DFT results

1. polar o-phase (Pca21) Hf0.5Zr0.5O2 (101) film with 8 layers of metal ions and vacuum on both sides, polar axis c, Hf and Zr in alternate planes, with 1 × (O²⁻ added on the positive face and O²⁻ taken off on the negative face) per 37 Å² cell: r2SCAN+rVV10 (remark: not checked against measurements; it may have no barrier to the lower form; only metastable) interlayer relaxation between cation layers 1 and 2 relative to the bulk (numbered from the positive polar surface) -8.6 %, interlayer relaxation between cation layers 2 and 3 relative to the bulk (numbered from the positive polar surface) 0.1 %, interlayer relaxation between cation layers 3 and 4 relative to the bulk (numbered from the positive polar surface) -4.7 %, interlayer relaxation between cation layers 4 and 5 relative to the bulk (numbered from the positive polar surface) 2.7 %, interlayer relaxation between cation layers 5 and 6 relative to the bulk (numbered from the positive polar surface) -2.6 %, interlayer relaxation between cation layers 6 and 7 relative to the bulk (numbered from the positive polar surface) 2.4 %